First-principles data

Task: estimate the r2SCAN+rVV10 result for Y$_3$As$_2$Te in #164.
Answer: theoretical density 5.81 g/cm^3, formation energy with respect to competing phases 1 meV/atom, E$_{coh}$ 5.42 eV/atom and D(E$_F$) 0.23 per eV per atom

Task: estimate the HSE06+D3 result for MnGe$_2$Se$_4$ in #12.
Answer: formation energy per atom -0.49 eV/atom